Au$_2$SiTe$_4$, (101) slab, about 10 Å thick (on the ordered crystal's own axes), with Se for the outermost Te
functional: PBEsol
workfunction: 5.14 eV

Zr$_2$CoGe (P2$_1$/m, monoclinic), (010) slab, 11.2 Å film
functional: HISS
workfunction: 3.73 eV